Computed values

When an ultrathin sheet of ordered Ti<sub>0.5</sub>Zr<sub>0.5</sub>Se<sub>2</sub> is calculated with HSE (remark: doubtful: the step to a band edge, which was taken from another method's bands, may not hold here), the computed smallest direct gap is 0.370 eV. We ran GGA-PBE on Cu<sub>2</sub>Ga<sub>2</sub>Pt (space group R3m) (with the lattice vectors of PtCu<sub>2</sub>Al<sub>2</sub>) and found that its density of states within about 0.2 eV of the Fermi level is 0.419 states/eV per atom, its Drude plasma energy (mean over directions) is 6.553 eV, its Drude plasma energy (in the basal plane) is 7.159 eV, its resistivity times mean free path, ρλ (mean over directions) is 9.473 10⁻¹⁶ Ω m², its resistivity times mean free path, ρλ (in the basal plane) is 7.719 10⁻¹⁶ Ω m² and its resistivity times mean free path, ρλ (along c) is 17.36 10⁻¹⁶ Ω m². When Mo4Se7Te (space group Pm) (+3% biaxial strain in the (001) plane) is calculated with HSEsol, the computed band gap is 0.88 eV. We ran PBE0 on ordered Sc<sub>0.25</sub>Al<sub>0.75</sub>N (space group Pm-3m) and found that its computed band gap is 4.17 eV. We ran r²SCAN on CdZnO2 (space group P-6m2) and found that its computed band gap is 0.16 eV. We ran r²SCAN on Al<sub>2</sub>BaO<sub>6</sub>Zr (space group R32) and found that its mean electron mass is 1.87 electron masses. We ran r²SCAN+D3(BJ) on ordered GaSe<sub>0.875</sub>S<sub>0.125</sub> (space group Pm) and found that its density is 4.922 g/cm³, its mean distance to the nearest neighbour is 2.425 Å, its lattice constant a is 6.464 Å, its lattice constant b is 3.732 Å, its lattice constant c is 16.12 Å and its β of the conventional cell is 97.61 °. When Li<sub>2</sub>O<sub>3</sub>Se (space group Cc) is calculated with LDA, the lowest optical phonon at the zone centre (negative if imaginary) is 83.07 cm⁻¹, the mean electronic relative permittivity is 3.441 and the long-wavelength refractive index (mean over directions) is 1.855. We ran GGA-PBEsol on MoRh<sub>9</sub> (space group P-6m2) and found that its volume is 13.7 Å³ per atom. We ran PBEsol0 on Ca<sub>2</sub>O<sub>6</sub>PbTi (space group P4/mmm) and found that its computed band gap is 2.35 eV. We ran MACE-MPA-0 (machine-learned potential) on IrNi3GeSi3 (space group Pm) (remark: without LO-TO splitting) and found that its top optical phonon is 390 cm⁻¹. In the lab, KTa0.5Nb0.5O3 (alloy) shows a band gap of 3.6 eV. When K<sub>2</sub>NbO<sub>6</sub>Ta (space group Amm2) is calculated with GGA-PBEsol, the computed band gap is 1.95 eV.